1. molybdenum disilicide (space group I4/mmm), Sn on Si's site at the stacking fault on (110), with a shift of 1/4[1-11]: r2SCAN meta-GGA (remark: not checked against measurements) E_seg at the site nearest the fault plane, negative for binding 0.158 eV, minimum segregation energy among sites near the fault, negative if attractive -0.013 eV
2. aqueous [TaOF5]²⁻, octahedral, singlet: ωB97M-V/SMD//B3LYP-D4 with no outer waters IAO-derived charge on the tantalum atom 2.05 e, mean IAO partial charge on the F ligands -0.63 e, net charge on the oxo O atom from IAO population analysis -0.93 e
3. H interstitial in amorphous In-Ga-O (In:Ga = 2:1), mean over sites: HSE06 (relaxed in HSE06) + transition-state theory with r²SCAN prefactors (remark: a learned potential made the glass; not checked against measurements) log10 of the intersite proton jump rate in Hz at 100 °C, lowest-barrier hop between O sites, charge state +1 4.3, log10 of the intersite proton jump rate in Hz at 250 °C, lowest-barrier hop between O sites, charge state +1 6.8, log10 of the intersite proton jump rate in Hz at 400 °C, lowest-barrier hop between O sites, charge state +1 8.2
4. ZnF2(110) with an extra ZnF2 formula unit, reaction Zn(hfac)* + F* → ZnF(hfac)(g) at the added Zn atom (originally bonded to 5 F), 1.65 nm² cell: ωB97M-V//r²SCAN+rVV10 (remark: not checked against measurements) E_des of the etch product 2.80 eV
5. amorphous In-Ga-Zn-O (In:Ga:Zn = 2:2:1), In atom (bonded to 5 O; to 4 O without the defect; 3.98 Å from the defect) at interstitial H (charge -1; as H on metal; nearest metals In at 1.8 Å, In at 2.1 Å, Ga at 3.3 Å, Zn at 3.4 Å and In at 3.6 Å): LAK on r²SCAN geometries (remark: such values missed their lab check, which had only other elements; a learned potential made the glass; usually not the lowest form at this charge; the sign means little, as η is near 1) QCC C_Q for In-115 -336 MHz
6. isolated K⁰–I⁰ atom pair, lowest electronic state found, relative to the separate atoms: scalar-relativistic LDA (remark: not checked against measurements) interatomic potential energy U(r) at r = 0.6 Å 1015.6 eV, interatomic potential energy U(r) at r = 0.7 Å 609.2 eV, interatomic potential energy U(r) at r = 0.8 Å 391.2 eV, interatomic potential energy U(r) at r = 0.9 Å 262.0 eV, interatomic potential energy U(r) at r = 1 Å 180.4 eV, interatomic potential energy U(r) at r = 1.1 Å 125.3 eV
7. non-crystalline Al2O3 with 7.2 surface OH groups per square nanometer, trimethylgallium adsorbed on a full inhibitor layer of aniline (bound by aniline + OH* → C6H6N* + H2O; 4.5 per nm²), 1.11 nm² cell: transition-state theory on r²SCAN+rVV10 (remark: not checked against measurements; one patch of a glass that a learned potential made; the slab has a lower form; with estimated vibrations) decadic logarithm of the molecular desorption rate constant in s⁻¹ at 150 °C 12.4
8. amorphous InGaZnO4 of low density (5.53 g/cm³), O atom (bonded to 4 In; 3.49 Å from the defect) at interstitial H (charge +1; as a hydroxyl; nearest metals In at 2.6 Å, In at 2.6 Å, In at 2.7 Å, Ga at 2.8 Å and Ga at 2.8 Å): r2SCAN meta-GGA (remark: such values missed their lab check; a learned potential made the glass; includes a lasting rearrangement of the glass) ¹⁷O C_Q 3.22 MHz, asymmetry parameter η of the electric field gradient tensor 0.35
9. wurtzite AlN with Zn on 12.5% of the cation sites and Zr on 12.5% of the cation sites, stress-free, one quasi-random Al36Zn6Zr6N48 cell, single domain: HSE06 hybrid DFT (remark: the same calculation in r2SCAN+rVV10 missed its lab check) piezoelectric modulus d33 12.1 pm/V, piezoelectric modulus d31 -4.5 pm/V, piezoelectric modulus d15 -2.8 pm/V, d33,f (clamped film, along c) 8.01 pm/V
10. Ru (0001), bare, reaction C2H5O* + H2O → EtOH + OH* at a full inhibitor layer of ethanol (bound by EtOH → C2H5O* + ½ H2; 5.7 per nm²), 1.57 nm² cell: r²SCAN+rVV10 (remark: this method missed its lab check on layers' densities and losses; a barrierless path may exist) ETS relative to the separated reactants -0.49 eV
11. decomposition of surface-bound CH3CNH to surface-bound CH2CNH and hydrogen adatom on Rh(111): r²SCAN+rVV10//rev-vdW-DF2 (remark: not checked against measurements; the slab's lower magnetic state isn't used) reaction energy relative to isolated adsorbed species, without coadsorbate interactions 0.08 eV
12. conversion of adsorbed CH2CHCH2 and adsorbed oxygen into adsorbed CH2CCH2 and adsorbed OH on Cu(111): optB88-vdW//rev-vdW-DF2 (remark: not checked against measurements) reaction energy relative to isolated adsorbed species, without coadsorbate interactions 0.44 eV
13. gas-phase silylation SiH2Cl2 + SiH2Cl2 → SiH2ClSiHCl2 + HCl: ωB97M-V//ωB97X-D3(BJ) (remark: not checked against measurements) ΔH of reaction at 298 K 103.4 kJ/mol, reaction Gibbs energy ΔrG at 100 °C and 1 bar 105.0 kJ/mol, reaction Gibbs energy ΔrG at 200 °C and 1 bar 106.0 kJ/mol, reaction Gibbs energy ΔrG at 300 °C and 1 bar 106.8 kJ/mol, reaction Gibbs energy ΔrG at 400 °C and 1 bar 107.7 kJ/mol
14. methylated amorphous SiO2 (a model of SiOCH), with 2.8 Si-CH3 and 1.4 OH per nm², carrying the product of O-H* + RuCpEt(CO)2 → O-RuEt(CO)2* + CpH, reaction RuEt(CO)2* + H2 → RuH(CO)2* + C2H6, 1.45 nm² cell, gas at 10 Pa: transition-state theory on r²SCAN+rVV10 (remark: not checked against measurements; one patch of a glass that a learned potential made; the adsorbed molecule has a nearly broken bond; the slab may have a lower form) activation energy for reaction out of the adsorbed state from the Arrhenius equation at 250 °C 0.06 eV, log10(A / s⁻¹) for the reaction from the adsorbed state at 250 °C 12.4, log10[k(250 °C)/s⁻¹] for the adsorbed precursor state reacting 11.9
15. Ge(SiH3)F2-SiH3 + H2O2 reaction in water (Ge–Si bond oxidation, cluster model of SiGe), 3 further explicit waters, etchant at 1 mol/L, multistep oxidation: ωB97M-V/C-PCM//B3LYP-D4 (remark: this method missed its lab check; a structure keeps a stray imaginary mode) Gibbs free energy change from the separated reactants to the product complex at 25 °C -434.8 kJ/mol
16. carbon (space group Fd-3m), slip by 1/2[1-10] on (111), in the shuffle set, with 2×10²⁰ free holes per cm³: r2SCAN meta-GGA (remark: not checked against measurements) unstable stacking fault energy γ_usf with relaxation only normal to the slip plane 9080 mJ/m², u_max/u_slip on the γ-line, with relaxation only perpendicular to the slip plane 0.5, ideal shear strength (atoms relaxed only normal to the slip plane) 134.12 GPa
17. amorphous oxide of In and Zn in the atomic ratio 1:3, O atom (bonded to 2 In and 1 Zn; 3.23 Å from the defect) at interstitial H (charge -1; as H on metal; nearest metals Zn at 1.7 Å, In at 1.9 Å, Zn at 2.6 Å, Zn at 2.8 Å and Zn at 3.2 Å): r2SCAN meta-GGA (remark: not checked against measurements; a learned potential made the glass; usually not the lowest form at this charge; without the cell's charged background, about 0.2 eV higher per unit of positive charge; with the core hole its sign may differ) O 1s binding energy shift without final-state effects, relative to the O average in the defect-free film -0.21 eV, initial-state O 1s core-level shift (CLS) from the same atom's binding energy in the pristine structure 0.09 eV
18. isolated Ru adatom on H-passivated Si(110) with one H per top-layer Si atom, including any reaction with the surface: r²SCAN+rVV10 (remark: this method missed its lab check; it reacts with the surface, and a lower structure may well be missing) atomic binding energy to the surface, referenced to the atom in vacuum (positive if bound) 4.48 eV
19. protonolysis reaction SiCl4(g) + HI(g) → SiCl3I(g) + HCl(g): transition-state theory with Eckart tunneling on PW6B95-D3(BJ)//ωB97X-D3(BJ) (remark: the same calculation in ωB97M-V missed its lab check on rates) log10 of the high-pressure-limit rate constant (cm³ molecule⁻¹ s⁻¹) at 100 °C -37.0, log10 of the high-pressure-limit rate constant (cm³ molecule⁻¹ s⁻¹) at 200 °C -31.8, log10 of the high-pressure-limit rate constant (cm³ molecule⁻¹ s⁻¹) at 300 °C -28.5, log10 of the high-pressure-limit rate constant (cm³ molecule⁻¹ s⁻¹) at 400 °C -26.1
20. Ru(0001), with a quarter layer of O in hcp hollows (2×2) versus amorphous Si3N4 with 4.3 NH2 and 4.3 NH per nm², initial uptake of MoF6 with no inhibitor, precursor at 10 Pa: transition-state theory on r²SCAN+rVV10 (no better than guessing on published processes) (remark: this method missed its lab check on sticking probabilities; first steps on ideal surfaces, not a film's selectivity; one patch of a glass that a learned potential made; the limits are for a further step that takes 1 s or no time; the slab has a lower form; this approach missed its lab check on selectivity) lower limit of log10 of the uptake rate on O-covered Ru over that on Si3N4 (400 °C) -1.2, lower limit of log10 of the uptake rate on O-covered Ru over that on Si3N4 (550 °C) -2.9, upper limit of log10 of the uptake rate on O-covered Ru over that on Si3N4 (400 °C) 1.0, upper limit of log10 of the uptake rate on O-covered Ru over that on Si3N4 (550 °C) 1.7
21. fluorinated m-HfO2(-111), F areal density 18.3 × 10¹⁴ cm⁻², ligand transfer F* + AlH(CH3)2 → H* + AlF(CH3)2, which hands H to a top Hf atom (originally bonded to 5 F and 3 O), 1.31 nm² cell: rev-vdW-DF2//r²SCAN+rVV10 (remark: not checked against measurements; other bonds change too; the starting site has a lower form; the surface is metastable, as it has a lower form) reaction energy from the separated reactants to the separated products -0.14 eV, E(adsorbed products) − E(separated reactants) -2.20 eV, energy to desorb the gaseous product 2.06 eV
22. amorphous In-Ga-Zn-O (In:Ga:Zn = 2:1:3), O atom (neighbours Zn at 1.93 Å (which has 4 O), Ga at 1.96 Å (6 O), In at 2.16 Å (4 O), Ga at 2.24 Å (5 O); 4.01 Å from the defect) at an O vacancy holding one H (charge 0; as H on metal; the missing O was bonded to 2 In, 1 Ga and 1 Zn; nearest metals Zn at 2.1 Å, In at 2.2 Å, In at 2.2 Å, Ga at 2.2 Å and Zn at 3.4 Å): HSE06 on r²SCAN geometries (remark: not checked against measurements; a learned potential made the glass; this form is never the stable one in HSE06) isotropic component of the ¹⁷O hyperfine tensor -25.0 MHz, ¹⁷O hyperfine principal value (smallest in magnitude) -8.4 MHz, ¹⁷O hyperfine tensor eigenvalue of second-largest magnitude -8.5 MHz, ¹⁷O HFC tensor principal value of greatest magnitude -58.2 MHz
23. isolated Mn⁰–Zn⁰ atom pair, lowest electronic state found, relative to the separate atoms: scalar-relativistic r²SCAN (remark: not checked against measurements) interatomic potential energy U(r) at r = 1.2 Å 36.97 eV, interatomic potential energy U(r) at r = 1.3 Å 24.40 eV, interatomic potential energy U(r) at r = 1.4 Å 16.11 eV, interatomic potential energy U(r) at r = 1.5 Å 10.83 eV, interatomic potential energy U(r) at r = 1.6 Å 7.205 eV, interatomic potential energy U(r) at r = 1.8 Å 3.141 eV
24. bare W(110), reaction acetone → C3H5O* + H* (by C-H scission), 1.13 nm² cell: optB88-vdW//r²SCAN+rVV10 (remark: r2SCAN+rVV10 missed its lab check on barriers) ETS relative to the separated reactants -1.35 eV